- triclinic C$_4$P$_2$F$_{12}$ in P$\bar{1}$, triclinic: r²SCAN+rVV10 separation between the STH level and the top of the valence band 0.91 eV, hole self-trapping energy 0.333 eV
- ZnGa$_2$O$_4$ spinel: r2SCAN separation between the STH level and the top of the valence band 0.94 eV, hole self-trapping energy 0.20 eV, depth of the self-trapped hole level on O 0.94 eV
- monoclinic Rb$_3$(SeH)Se in P2$_1$/c, monoclinic: r²SCAN+rVV10 separation between the STH level and the top of the valence band 0.80 eV, hole self-trapping energy 0.327 eV
- tetragonal HfO$_2$: r2SCAN separation between the STH level and the top of the valence band 2.12 eV, hole self-trapping energy 0.58 eV, depth of the self-trapped hole level on O 2.12 eV
- β-MgMoO$_4$: r2SCAN separation between the STH level and the top of the valence band 2.33 eV, hole self-trapping energy 0.752 eV
- triclinic potassium molybdenum oxide K$_2$Mo$_2$O$_7$ in P$\bar{1}$, triclinic: r2SCAN separation between the STH level and the top of the valence band 2.56 eV, hole self-trapping energy 0.92 eV, depth of the self-trapped hole level on O 2.56 eV
- ZrSnO4 in Cmmm: r2SCAN separation between the STH level and the top of the valence band 1.45 eV, hole self-trapping energy 0.341 eV
- orthorhombic cesium hafnium oxide Cs$_2$HfO$_3$ in Cmcm, orthorhombic: r2SCAN separation between the STH level and the top of the valence band 2.15 eV, hole self-trapping energy 0.75 eV, depth of the self-trapped hole level on O 2.15 eV